Calculated properties

At the r2SCAN+SOC level, a neutral Rh-on-Pt antisite defect (Rh_Pt) in scandium rhodium platinum boride ScRh2PtB [P4/mmm, No. 123] (30 atoms per supercell, pure elements as reference) (remark: doubtful: it includes the strain energy of another functional's geometry) shows a defect formation enthalpy ΔHf of 0.11 eV.
At the DFT-HSE06 level, a neutral Sn vacancy defect (v_Sn) in Ru-Rh-Zn-Sn compound RuRhZnSn [F-43m, No. 216] (32-atom host supercell) shows a N(E) within ~0.4 eV of EF of 0.363 states/eV per atom.
At the DFT-HSE06 level, a neutral Ag vacancy (site 1 of 3) in Ba2Ag4BiAs3 [P-4m2] (30-atom cell, from the pure elements) (remark: doubtful: it includes the strain energy of another functional's geometry) shows a defect formation enthalpy ΔHf of 1.00 eV.
According to DFT-PBEsol, a (100) surface slab of Ba-Sr-Pt compound Ba3Sr2Pt (about 9 Å thick, orientation given in the ordered crystal's axes, with lanthanum in place of the outermost barium) has a N(E) within ~0.2 eV of EF of 1.544 states/eV per atom.
According to Stillinger-Weber (force field), Cd4Se2STe [Cm, No. 8] has a transverse acoustic velocity vT in polycrystalline form of 2.278 km s⁻¹ and a Debye temperature (elastic) of 247.2 K.
According to DFT-PBEsol, a neutral La vacancy defect (v_La) in lanthanum aluminum silicide LaAl3Si [I4mm, No. 107] (25 atoms per supercell, pure elements as reference) has a defect formation enthalpy ΔHf of 3.37 eV.
According to DFT-HSE06, a neutral Se vacancy in MgCd3SeTe3 [R3m] (32-atom cell) has a calculated width of the largest electronic gap close to EF of 1.737 eV and a calculated energy gap between occupied and unoccupied states of 1.737 eV.
At the LAK level, the (1 0 0) surface of cesium aluminum telluride CsAlTe2 [I4/mcm, No. 140] (d_slab = 4.5 Å) shows an EA of 2.41 eV.
At the DFT-r2SCAN level, a neutral S vacancy defect (v_S) in ordered CdS0.4Se0.6 [I-4m2, No. 119] (30-atom host supercell) shows an average nearest-neighbor outward relaxation at the defect site of -0.267 Å and a largest displacement magnitude among host-lattice atoms of 0.676 Å.
According to vdW-DF, the lanthanum gold arsenide LaAuAs [P63/mmc, No. 194] (remark: doubtful: it includes the strain energy of another functional's geometry) has a formation energy of -0.80 eV per atom.
At the PET-OMat-S (machine-learned potential) level, a neutral Rh vacancy defect (v_Rh) in palladium rhodium selenide PdRh2Se4 [I41/amd, No. 141] (28 atoms per supercell, pure elements as reference) shows a defect formation enthalpy ΔHf of 2.10 eV.
At the DFT-PBEsol level, the (1 1 0) surface of Sr-Ag-Ga compound SrAg3Ga2 [C2/m, No. 12] (d_slab = 8.2 Å) shows a vacuum work function of 3.40 eV.
At the DFT-r2SCAN level, N substituting for O (site 2 of 2) in a sheet of MoO2Cl2 (25% N) shows a unit cell dimension a of 4.019 Å, a lattice constant b of 7.666 Å, a thickness d from the bottommost to the topmost atom of 4.507 Å, an average nearest-neighbor distance at the doped site of 1.741 Å and an areal strain based on area per atom of 0.353 %.
At the rev-vdW-DF2 level, GaGeS3 [P-31m, No. 162] shows a formation energy of -0.50 eV per atom.
According to DFT (LDA), ZrGeSeTe3 [Cmc21, No. 36] has a calculated lowest direct band-gap energy E_dir of 0.587 eV.
According to r2SCAN-L, the Au-Cu compound Au3Cu2 [P-3m1, No. 164] has a calculated VBM–CBM gap of 0.00 eV.